Calculated properties

| Formula | Case | Functional | Remark | TS enthalpy at 298 K relative to separated reactants (singlet pathway, step 1 of 2) [kJ mol⁻¹] |
|---|---|---|---|---|
| gas-phase ligand exchange Ir(acac)(CO)2 + AlCl3 → IrCl(CO)2 + Al(acac)Cl2 | acac: acetylacetonate | PW6B95-D3(BJ)//ωB97X-D3(BJ) | not checked against measurements | -84.3 |